Calculated properties

| compound | space group | theory | volume [Å³/atom] |
|---|---|---|---|
| triclinic LiAgIn<sub>2</sub>SeS<sub>3</sub> | P1, No. 1 | r²SCAN | 24.5 |